{"compound": "LaPtSn", "space_group": "P31m", "system": "Sb substituting for Sn, 1 in 9", "method": "r2SCAN", "lattice constant a [Å]": 7.715, "lattice constant c [Å]": 4.203, "mean distance from the doped site to its 12 nearest neighbours [Å]": 3.264, "change in volume per atom [%]": 0.438}
{"compound": "AgSbSe3", "space_group": "C2/m, no. 12", "method": "PBEsol", "energy of formation [eV/atom]": -0.1}
{"compound": "RuCuGa2", "space_group": "P4/mmm, no. 123", "method": "PBEsol", "remark": "without LO-TO splitting", "top optical phonon [cm-1]": 249}
{"compound": "Mg2La3Au3Sn", "space_group": "Amm2, no. 38", "system": "(010) surface plane, 19.6 Å thick film", "method": "r2SCAN+SOC", "density of states within about 0.2 eV of the Fermi level [states/eV per atom]": 0.678}